Q: What does r2SCAN meta-GGA give for an O atom (bonded to 4 Zn; 2.65 Å from the defect) at interstitial H (charge -1; as a hydroxyl; nearest metals Zn at 2.5 Å, Zn at 2.6 Å, Zn at 2.7 Å, Zn at 2.7 Å and In at 2.9 Å) in amorphous In-Zn oxide (In:Zn = 1:3) (remark: not checked against measurements; a learned potential made the glass; it may ionize in a larger cell; metals trap two of the electrons, and in HSE06 such forms are almost never as stable as charge +1; includes a lasting rearrangement of the glass; without the cell's charged background, about 0.2 eV higher per unit of positive charge; with the core hole its sign may differ)?
A: The initial-state O 1s binding energy relative to the average for oxygen in the defect-free film is -0.47 eV and the defect-induced initial-state shift in the O 1s binding energy of the same atom is -0.10 eV.

Task: estimate the r2SCAN meta-GGA result for an O atom (neighbours In at 2.13 Å (which has 6 O), In at 2.17 Å (6 O), In at 2.21 Å (5 O), In at 2.31 Å (6 O); 2.37 Å from the defect) at an O vacancy holding one H (charge +1; as H on metal; the missing O was bonded to 4 In; nearest metals In at 2.0 Å, In at 2.4 Å, In at 2.5 Å, In at 2.6 Å and In at 3.4 Å) in glassy In2O3 (remark: not checked against measurements; a learned potential made the glass; without the cell's charged background, about 0.2 eV higher per unit of positive charge; with the core hole its sign may differ).
Answer: initial-state O 1s binding energy relative to the average for oxygen in the defect-free film 0.19 eV and defect-induced initial-state shift in the O 1s binding energy of the same atom 0.47 eV